First-principles data

- monoclinic MnPdSb₆ [#12]: DFT-r2SCAN volume 26.9 Å³/atom
- triclinic Ag₈Zn₃CoSc₄F₂₈ [#2], (011̄) slab: DFT-r2SCAN surface energy 0.47 J/m2